Computed values

Q: What does r2SCAN with HSE06 band edges give for N replacing O (NO) in yttrium molybdate (Pba2) (4c position, (x, y, z) = (0.01, 0.37, 0.43), growth chemical potentials minimizing the defect's E_form)?
A: The midgap formation energy is 3.34 eV.

Q: What does HSE06 give for S on the Hg site (SHg) in MgHgS2 (P3m1)?
A: The trap level Et − Ev (2+/+) is 0.75 eV, the trap depth Ec − Et (2+/+) is 0.97 eV, the trap level Et − Ev (+/0) is 0.91 eV, the donor ionization energy (+/0) is 0.82 eV, the trap level Et − Ev (0/2-) is 1.49 eV and the trap depth Ec − Et (0/2-) is 0.24 eV.

Q: What does r2SCAN give for the (100) face of silver tetrathioarsenate (P-43n) (a half layer of Ag termination above 2 S, from the bulk band edges)?
A: The E_vac − E_CBM is 4.78 eV.

Q: What does r2SCAN with HSE06 band edges give for Ti replacing Ta (TiTa) in Sr2TaN3 (C2/c)?
A: The zero-phonon line for electron capture in charge state 0 is 2.76 eV, the lattice reorganization energy λ (e⁻ capture, initial q = 0) is 0.46 eV, the mean energy of the phonons coupled to electron capture by a center of charge 0 is 53 meV, the lower-bound estimate of the Huang–Rhys parameter S for electron trapping in charge state 0 is 8.6, the classical barrier height Eb for radiationless electron capture at defect charge 0 is 2.87 eV and the luminescence band maximum for radiative capture of an electron by the defect with charge 0 is 2.30 eV.